{"formula": "2H-WS₂", "case": "Sb(W)", "xc": "r2SCAN+rVV10", "Q_Bader(Sb), q = 0 [e]": 1.52, "Q_Bader(Sb), q = -1 [e]": 1.54, "Q_Bader(Sb), q = -2 [e]": 1.37}
{"formula": "alpha-Si₃N₄", "case": "Sb(Si), 6c Wyckoff site, 4 N neighbors, mean distance 1.74 Å", "xc": "r2SCAN", "remark": "this charge state isn't settled", "Q_Bader(Sb), q = -5 [e]": 0.35}